Within r2SCAN, the 12 O atoms (those within 4 Å of the defect) at an O vacancy (charge +2; the missing O was bonded to 1 In, 1 Ga and 2 Zn; nearest metals In at 2.2 Å, Ga at 2.4 Å, Zn at 2.4 Å, Zn at 2.5 Å and In at 3.6 Å) in amorphous InGaZnO4 cooled from the melt at 270 K/ps (remark: not checked against measurements; a learned potential made the glass; without the cell's charged background, about 0.2 eV higher per unit of positive charge) is found to have a mean initial-state ΔEB(O 1s) relative to the same atoms with no defect of 0.19 eV.